HSEsol predicts that Ge₃₈Sb₇PI₈ [R3, #146] has a formation energy of -0.10 eV/atom.
HSE06 gives RuAsTe [P2₁/c, #14] a calculated direct band gap of 1.85 eV.
r²SCAN+U gives PbTi₂O₆ [C2/m, #12] a mass density of 6.09 g/cm3 and an energy above the convex hull of competing phases of 19 meV/atom.
r²SCAN+rVV10 predicts that Ta₃In [P4/nmm, #129] has a formation energy of 0.08 eV/atom.
HSE06 predicts that Rb2Al2Sb2O7 [P-3m1] has a calculated band-gap energy of 4.64 eV.
HSE06 gives BaYCuTe3 [Cmcm] a calculated direct band gap of 1.50 eV.
r2SCAN predicts that ScTi₂N₃ [C2/m, #12] has an average volume per atom of 10.0 A^3/atom.
r2SCAN predicts that PtSi₁₅C₁₆ [I4̄2m, #121] has a formation energy of -0.14 eV/atom.